ωB97M-V//ωB97X-D3(BJ) run on gas-phase dissociative electron attachment e⁻ + YHEt2 → YHEt + C2H5⁻ (remark: not checked against measurements) finished: thermochemical threshold energy at 0 K = 3.15 eV
B2GP-PLYP-D3(BJ)//ωB97X-D3(BJ) run on gas-phase dissociative electron attachment e⁻ + HfCl(OMe)3 → HfCl(OMe)2 + OCH3⁻ (remark: not checked against measurements) finished: thermochemical threshold energy at 0 K = 3.74 eV
r²SCAN-D4//ωB97X-D3(BJ) run on the gas-phase dissociative electron attachment e⁻ + Ta(GeH3)Cl4 → Ta(GeH3)Cl3⁻ + Cl (remark: not checked against measurements) finished: thermochemical threshold energy at 0 K = 1.99 eV
CCSD(T)//ωB97X-D3(BJ) run on ReF + F⁺ + 2e⁻ channel in the electron ionization of gas-phase ReF₂ (remark: not checked against measurements; a ground state's spin is unsure) finished: thermochemical threshold energy at 0 K = 22.66 eV
CCSD(T)//ωB97X-D3(BJ) run on reaction Hf(SiH₃)₄(g) + e⁻ → Hf(SiH₃)₃(g) + SiH₃⁻(g) (remark: not checked against measurements) finished: thermochemical threshold energy at 0 K = 1.25 eV
PBE0-D3(BJ)//ωB97X-D3(BJ) run on gas-phase dissociative ionization e⁻ + MoCl5(NMe3) → MoCl5⁺ + NMe3 + 2 e⁻ (remark: not checked against measurements) finished: thermochemical threshold energy at 0 K = 10.03 eV
CCSD(T)//ωB97X-D3(BJ) run on dissociative electron capture by gaseous WSF₄ to give WF₄⁻ and atomic sulfur (remark: not checked against measurements; a large triples correction) finished: thermochemical threshold energy at 0 K = 2.80 eV
r²SCAN-D4//ωB97X-D3(BJ) run on gas-phase dissociative electron attachment e⁻ + ZnCl(iPr-amd) → ZnCl + iPr-amd⁻, iPr-amd: N,N'-diisopropylacetamidinato (remark: not checked against measurements) finished: thermochemical threshold energy at 0 K = 1.83 eV
CCSD(T)//ωB97X-D3(BJ) run on ionizing electron–SiCl(OH)₃ collision producing SiCl(OH)₂ + OH⁺ + 2e in the gas phase (remark: not checked against measurements) finished: thermochemical threshold energy at 0 K = 18.74 eV
ωB97M-V//ωB97X-D3(BJ) run on the gas-phase dissociative ionization e⁻ + In(NMe3) → In + NMe3⁺ + 2 e⁻ (remark: not checked against measurements) finished: thermochemical threshold energy at 0 K = 8.06 eV
CCSD(T)//ωB97X-D3(BJ) run on the gas-phase ion-pair formation e⁻ + CH2FI → CH2F⁺ + I⁻ + e⁻ (remark: not checked against measurements) finished: thermochemical threshold energy at 0 K = 8.27 eV
B2GP-PLYP-D3(BJ)//ωB97X-D3(BJ) run on the gas-phase dissociative ionization e⁻ + GeMe2Cl → GeMeCl⁺ + CH3 + 2 e⁻ (remark: not checked against measurements) finished: thermochemical threshold energy at 0 K = 10.44 eV
PBE0-D3(BJ)//ωB97X-D3(BJ) run on gas-phase dissociative ionization e⁻ + nPrNH2 → CH3CH2CH2NH + H⁺ + 2 e⁻, parent molecule: propylamine finished: thermochemical threshold energy at 0 K = 17.68 eV
B2GP-PLYP-D3(BJ)//ωB97X-D3(BJ) run on gas-phase dissociative electron attachment e⁻ + Mo(NtBu)Cl2 → MoCl2⁻ + NtBu (remark: not checked against measurements) finished: thermochemical threshold energy at 0 K = 2.93 eV
PBE0-D3(BJ)//ωB97X-D3(BJ) run on gas-phase dissociative ionization e⁻ + SiF3(dmp) → SiF3 + dmp⁺ (rearranged) + 2 e⁻, dmp: 3-dimethylaminopropyl (remark: not checked against measurements) finished: thermochemical threshold energy at 0 K = 9.26 eV
PBE0-D3(BJ)//ωB97X-D3(BJ) run on dissociative electron capture by gaseous SiF(OH)₃ to give Si(OH)₃⁻ and atomic fluorine (remark: not checked against measurements) finished: thermochemical threshold energy at 0 K = 5.57 eV